{"compound": "diamond cubic elemental silicon", "space_group": "Fd-3m", "system": "V_{Si}–B_{Si} complex, charge 0, spin 1/2, about Cs symmetry, nucleus: Si with 3 Si at 2.34 Å, with the most spin", "method": "DD-PBE0 on HSE06 geometries", "remark": "the isotropic part lacks core polarization", "²⁹Si isotropic hyperfine coupling constant [MHz]": -248, "silicon-29 dipolar hyperfine coupling constant (A∥ − A_iso)/2 [MHz]": -51.2}